{"formula": "Ga dangling bond with two As and one O back-bond near the Al2O3/cation-terminated In0.5Ga0.5As(001) interface", "case": "0.5 Å into the In0.5Ga0.5As from interface 2, the lower cation-terminated (001) face of In0.5Ga0.5As against Al2O3, total charge 0, reaction: among the atoms of Ga-H + H′2, a step that breaks In-H and H-H and forms Ga-H, In-O and H-H", "xc": "r2SCAN + harmonic transition-state theory", "remark": "one path at one site in one model; a more direct path may be much lower; only H's modes are counted; no tunnelling; not checked against measurements", "KIE (k_H/k_D) of the reverse reaction at 125 °C": 2.3, "KIE (k_H/k_D) of the reverse reaction at 400 °C": 2.0}
{"formula": "Si dangling bond bonded to two O atoms and one Si atom near the interface between SiO2 and Si(110)", "case": "1.4 Å into the amorphous SiO2 from interface 1, total charge 0, reaction: Si-H + NH3 → Si-NH2 + H2", "xc": "r2SCAN + harmonic transition-state theory", "remark": "one path at one site in one model; an end point may not be fully relaxed; more than one step, with one saddle converged; only H's modes are counted; no tunnelling; not checked against measurements", "KIE (k_H/k_D) of the reverse reaction at 125 °C": 1.7, "KIE (k_H/k_D) of the reverse reaction at 400 °C": 1.9}
{"formula": "an O vacancy near the interface of HfO2/SiO2 on Si(110)", "case": "4.8 Å into the amorphous HfO2 from interface 2, the first interface of SiO2 with HfO2, total charge +1, reaction: H in the O vacancy → the vacancy + H on a nearby anion", "xc": "r2SCAN + harmonic transition-state theory", "remark": "one path at one site in one model; the products have a lower arrangement; only H's modes are counted; no tunnelling; not checked against measurements", "KIE (k_H/k_D) of the reverse reaction at 125 °C": 2.6, "KIE (k_H/k_D) of the reverse reaction at 400 °C": 1.8}
{"formula": "near-interface O vacancy at SiO2 on fully relaxed Si0.25Ge0.75(001)", "case": "1.4 Å into the amorphous SiO2 from interface 1, total charge 0, reaction: Si-Si + H2 → Si-H + H-Si", "xc": "r2SCAN + harmonic transition-state theory", "remark": "one path at one site in one model; the products have a lower arrangement; only H's modes are counted; no tunnelling; not checked against measurements", "KIE (k_H/k_D) of the reverse reaction at 125 °C": 2.6, "KIE (k_H/k_D) of the reverse reaction at 400 °C": 1.9}